Computed values

Compound; Space group; Case; Functional; Remark; Result
In2Ga2P3Sb; Cm; on the lattice of In2Ga2As3Sb; r²SCAN; -; "mean distance to the closest neighbouring atom 2.549 Å; mean distance between the phosphorus site and the 4 closest atoms 2.565 Å"
Sb4GaN4As; I-4m2; -; MS0; -; calculated electronic band gap 0.00 eV
CdSnCl6; P312; -; PBEsol+D3; doubtful; reciprocal of the direction-averaged inverse hole effective mass 2.103 m_e
Al4Se4BrClI2; P1; -; rev-vdW-DF2; doubtful: it relaxed to a cell whose proportions differ from the given one's by over 8%; cell volume per atom 29.8 Å3/atom